CsLiSnS₂ (C2/m) by DFT-r2SCAN -> low-frequency dielectric constant 10.0
double perovskite MgLa₂GeO₆ by r²SCAN+D3(BJ) -> low-frequency dielectric constant 24.6
InGaAlBP₄ (I4̄) by DFT-PBEsol (remark: doubtful) -> low-frequency dielectric constant 12.8
Ba₂AlTaO₆ (Fm3̄m) by DFT-r2SCAN -> low-frequency dielectric constant 24.3
Na₃InCl₆ (R3̄) by DFT-PBEsol -> low-frequency dielectric constant 6.8
SiO₂ (P1) by DFT-PBEsol -> low-frequency dielectric constant 3.5; vs experimental value: SiO2 (amorphous, silica glass): static permittivity 3.8 (298 K)
scheelite ScVO₄, -1.5% biaxial strain in the (001) plane by DFT-r2SCAN -> low-frequency dielectric constant 20.3
KGaGeS₄ (I4̄), on the lattice of KGaSnS4 by DFT-r2SCAN -> low-frequency dielectric constant 7.9
BaZnBO3F (P-6), +3% biaxial strain in the (11-20) plane by DFT-PBEsol -> low-frequency dielectric constant 13.5
ordered AlSb₀.₂₅As₀.₇₅ (P4̄3m) by DFT-PBEsol (remark: doubtful) -> low-frequency dielectric constant 12.3
La₃YS₆ (P3m1) by DFT-r2SCAN -> low-frequency dielectric constant 19.1
CsH₂As (C2) by DFT-PBEsol -> low-frequency dielectric constant 9.7
RbCN (Pmmn) by DFT-PBEsol -> low-frequency dielectric constant 4.9
MgAl2O4 (Cmcm), -0.5% uniaxial strain along [001] by DFT-PBEsol -> low-frequency dielectric constant 14.8; vs experimental value: unstrained MgAl2O4 (spinel, Fd-3m): static permittivity 8 (ceramic)
Mg2HfTiO6 (R3) by DFT-r2SCAN -> low-frequency dielectric constant 20.7
AgSc₂AsSe₂ (I4̄m2), +2% uniaxial strain along [100] by DFT-r2SCAN -> low-frequency dielectric constant 10.1